Q: What does r²SCAN give for Sc2Ir3PtSi4 (P-4m2, No. 115)?
A: The bulk modulus K is 196 GPa.

Q: What does r²SCAN give for Ba2Rh2Zn3 (C2/m, No. 12)?
A: The bulk modulus K is 60 GPa.

Q: What does r²SCAN give for Pt4CuZn3 (I4/mmm, No. 139)?
A: The bulk modulus K is 201 GPa.

Q: What does r²SCAN give for Y3AgGa3Ge2 (P-62m, No. 189)?
A: The bulk modulus K is 82 GPa.